Calculated properties

* AgInLi₂ in F-43m: PET-OMat-S (machine-learned potential) incompressibility 41 GPa
* Ge₂NbSi₂Ti in F222: DFT (r2SCAN) incompressibility 151 GPa